[rSCAN] LiNa3S6 (Cm) (remark: doubtful: it includes the strain energy of another functional's geometry): mixing energy relative to Na2S3 and Li2S3 in the Cmc21 structure = 11.76 meV atom⁻¹